Simulation summary

a LaAg2SnGe(100) slab (I4mm, No. 107) (slab thickness = 8.8 Å) was studied in DFT-PBEsol, where its theoretical band gap equals 0.00 eV.